Computed values

[rev-vdW-DF2] saddle-point configuration for an inward H hop at the (Ni,Si)-terminated NiSi(010) surface, axes b < a < c, the most weakly bound atom of an adsorbed layer of 10.4 H atoms/nm² (6 per cell), with the others left on the surface, between its most stable site up to 2.15 Å deep and that 2.15 to 4.3 Å deep: vibrational frequency of H in the fixed host (lower of two modes across the path) = 376 cm⁻¹, vibrational frequency of H in the fixed host (higher of two modes across the path) = 1962 cm⁻¹
[rev-vdW-DF2] subsurface interstitial H under the Pt(111) surface, the most weakly bound atom of an adsorbed layer of 10.6 H atoms/nm² (5 per cell), with the others left on the surface, most stable site up to 2.15 Å deep: vibrational frequency of H in the fixed host (lowest of three modes) = 503 cm⁻¹, vibrational frequency of H in the fixed host (middle of three modes) = 617 cm⁻¹, vibrational frequency of H in the fixed host (highest of three modes) = 1050 cm⁻¹